{"formula": "a Si dangling bond (backed by three O) near the interface of SiO2 on Si(110)", "case": "4.3 Å into the amorphous SiO2 from interface 2", "xc": "HSE06 hybrid DFT", "remark": "one site in one model; one charge is only metastable; this method missed its lab check", "transition level above valence band of Si (0/-1) [eV]": 2.01}
{"formula": "a Si vacancy near the interface of Si3N4 on Si(001)", "case": "3.8 Å into the Si from interface 2, at a site bonded to 4 Si", "xc": "r2SCAN meta-GGA", "remark": "one site in one model; one charge is only metastable; a nearby site is lower; a lower state of another sort isn't counted; includes a wider rearrangement of the stack; not converged with the cell's size; the same calculation in HSE06 missed its lab check", "transition level above valence band of Si (+2/+1) [eV]": -0.38}
{"formula": "V_O near the interfaces of a HfO2/SiO2 bilayer on Si(110)", "case": "Hf-coordinated site (CN = 3) in a-HfO2, d = 0.9 Å from interface 2, the first SiO2/HfO2 junction", "xc": "HSE06 hybrid DFT", "remark": "one site in one model; a metastable level; this method missed its lab check", "transition level above valence band of Si (+1/0) [eV]": 0.66, "transition level below conduction band of Si (+1/0) [eV]": 0.46, "transition level above valence band of amorphous SiO2 (+1/0) [eV]": 4.38, "transition level below conduction band of amorphous SiO2 (+1/0) [eV]": 3.09, "transition level above valence band of amorphous HfO2 (+1/0) [eV]": 3.49, "transition level below conduction band of amorphous HfO2 (+1/0) [eV]": 2.06}
{"formula": "an O vacancy near the interface of Si4O5N2 on Si(001)", "case": "2.8 Å into the amorphous Si4O5N2 from interface 1, at a site bonded to 2 Si", "xc": "HSE06 hybrid DFT", "remark": "one site in one model; one charge is only metastable; this method missed its lab check", "transition level above valence band of Si (+2/+1) [eV]": -0.28, "transition level below conduction band of Si (+2/+1) [eV]": 1.41, "transition level above valence band of amorphous Si4O5N2 (+2/+1) [eV]": 2.12, "transition level below conduction band of amorphous Si4O5N2 (+2/+1) [eV]": 3.88}